1. bcc W(100) with a hexagonal NbAu<sub>2</sub>(10-10) overlayer, lattice match 3: r2SCAN+rVV10 W<sub>sep</sub> 5.07 J m⁻², shortest nearest-neighbor distance across the interface 2.49 Å, contact potential V<sub>c</sub> -0.308 eV
2. TiN(001) on Al2O3(100) (β-gallia structure): r2SCAN+rVV10 with HSE06 band edges n-SBH 1.43 eV
3. tetragonal TiAl(110) with a cubic PtSn<sub>2</sub>(111) overlayer: r2SCAN+rVV10 W<sub>sep</sub> 1.80 J m⁻², shortest nearest-neighbor distance across the interface 2.60 Å, contact potential V<sub>c</sub> 0.168 eV
4. orthorhombic Sb<sub>2</sub>Se<sub>3</sub>(100)/monoclinic Bi<sub>2</sub>In<sub>4</sub>S<sub>9</sub>(001) heterostructure: r2SCAN+rVV10 with HSE06 band edges valence band offset E<sub>v</sub>(film) − E<sub>v</sub>(substrate) 0.768 eV, conduction band offset E<sub>c</sub>(film) − E<sub>c</sub>(substrate) -0.196 eV
5. orthorhombic CsCuO(100) with a rhombohedral Ga<sub>2</sub>O<sub>3</sub>(01-12) overlayer: r2SCAN+rVV10 W<sub>sep</sub> 0.937 J m⁻², shortest nearest-neighbor distance across the interface 1.85 Å, interface dipole Δ 1.64 eV
6. tetragonal Ba<sub>3</sub>In<sub>2</sub>O<sub>6</sub>(001) with a cubic FeCo(110) overlayer: r2SCAN+rVV10 (remark: this method failed a lab check: work of separation) W<sub>sep</sub> 1.43 J m⁻²
7. cubic CaSe(100)/orthorhombic Sr<sub>2</sub>Nb<sub>2</sub>O<sub>7</sub>(010) heterostructure: r2SCAN+rVV10 with HSE06 band edges valence band offset E<sub>v</sub>(film) − E<sub>v</sub>(substrate) 2.96 eV, conduction band offset E<sub>c</sub>(film) − E<sub>c</sub>(substrate) 1.75 eV
8. orthorhombic Ba<sub>2</sub>ZnAs<sub>2</sub>(010) with a cubic PbSe(100) overlayer: r2SCAN+rVV10 W<sub>sep</sub> 0.673 J m⁻², shortest nearest-neighbor distance across the interface 2.97 Å, interface dipole Δ 1.30 eV
9. cubic GaN(110) with a tetragonal CuBSe<sub>2</sub>(101) overlayer: r2SCAN+rVV10 W<sub>sep</sub> 0.978 J m⁻², shortest nearest-neighbor distance across the interface 1.93 Å, interface dipole Δ 0.211 eV
10. orthorhombic SrV<sub>2</sub>O<sub>6</sub>(100) with a hexagonal ZnS(10-10) [4H polytype] overlayer: r2SCAN+rVV10 W<sub>sep</sub> 0.489 J m⁻², shortest nearest-neighbor distance across the interface 1.98 Å, interface dipole Δ -0.112 eV
11. rhombohedral Bi<sub>2</sub>Se<sub>3</sub>(0001) with a fcc Al(111) overlayer: r2SCAN+rVV10 (remark: this method failed a lab check: work of separation) W<sub>sep</sub> 0.501 J m⁻²
12. tetragonal ZnGa<sub>2</sub>Te<sub>4</sub>(001)/tetragonal AgGaSe<sub>2</sub>(101) heterostructure: r2SCAN+rVV10 with HSE06 band edges valence band offset E<sub>v</sub>(film) − E<sub>v</sub>(substrate) 0.329 eV, conduction band offset E<sub>c</sub>(film) − E<sub>c</sub>(substrate) 0.479 eV